Calculated properties

crystal	space group	system	functional	result
tau-boride Hf₂Ni₂₁B₆	-	-	DFT (r2SCAN)	average volume per atom 9.9 Å³ per atom
Zn₂TeS (010)	No. 8	-	DFT (r2SCAN)	surface energy 0.33 J/m²
Sr₂PdGe	No. 38	-	r²SCAN+rVV10	enthalpy of formation -0.66 eV/atom
Lu2O2S	P-3m1	-	r²SCAN+rVV10	net magnetic moment μ 0.00 μB/atom
Ba12Sm4Co5Al3O30	P1	-	DFT (r2SCAN)	average volume per atom 15.3 Å³ per atom
δ-Pd₂Al₃	-	H interstitial (Hᵢ)	DFT (r2SCAN)	H–host binding energy for a single guest atom -0.71 eV; volume occupied by a single inserted H atom 2.6 Å^3; change in the cell's net magnetic moment due to a single hydrogen interstitial 0.00 Bohr magnetons
In₃Al₈Sb₁₂As (1-32)	No. 1	-	DFT (r2SCAN)	surface energy 0.51 J/m²
La2ScSi2	P4/mbm	(201) surface	r²SCAN+rVV10	WF 3.35 eV
Ca2Rh5B4	Fmmm	-	DFT (r2SCAN)	specific surface energy of the easiest face in its most favourable termination 1.33 J/m²
PSe	No. 14	temperature: 300, carriers: electrons, doping: 19	AMSET in r²SCAN with spin-orbit coupling	electron mobility at 300 K (AMSET) 42 cm²/(V s); n-type Seebeck coefficient S (10¹⁹ cm⁻³, 300 K, AMSET) -419 μV/K; peak n-type thermoelectric power factor S²σ at 300 K from AMSET 12.2 μW/(cm K²)
wurtsalt ZnZrN₂	-	-	hybrid DFT (HSE06)	computed direct band gap 3.94 eV; computed E_g (with SOC) 3.20 eV
ReAlGe	No. 107	-	r²SCANh	computed E_gap 0.66 eV